DFT results

TiNb₂B₄ (Immm), (110) facet; DFT-r2SCAN; workfunction: 4.10 eV
Heusler Ni2NbGa (Fm-3m), (111) surface, no spin; DFT-r2SCAN; workfunction: 4.83 eV
AgSbTe (Pnma), (201) surface; DFT-r2SCAN; workfunction: 4.46 eV
Ta2W5 (R-3m), (11-20) surface; DFT (LDA); workfunction: 4.98 eV